Within HSE12s, the (100) face of Y<sub>4</sub>BiTe<sub>3</sub> (I4/mmm) (15.3 Å thick film) (remark: doubtful: it includes the strain energy of another functional's geometry) is found to have a surface energy of 0.4 J/m².

Within DFT (LDA), the (001) face of BaCuSn<sub>2</sub> (Cmcm) (4.6 Å thick film) (remark: doubtful: it includes the strain energy of another functional's geometry) is found to have a surface energy of 0.8 J/m².